DFT results

- L12 VPd3, (100) slab, outermost layer VPd, subsurface 2 Pd and, on the other side, outermost layer 2 Pd, subsurface VPd: r2SCAN surface energy γ̄ (mean of top and bottom surfaces) 1.81 J m-2, average isotropic surface stress (positive = tensile) 2.2 N/m
- Zn4P6N12S [I-43m], (211) slab, outermost layer half a plane of N, subsurface N and 3 Zn and, on the other side, outermost layer half a plane of N, subsurface 2 P: r2SCAN surface energy γ̄ (mean of top and bottom surfaces) 2.13 J m-2, average isotropic surface stress (positive = tensile) -0.1 N/m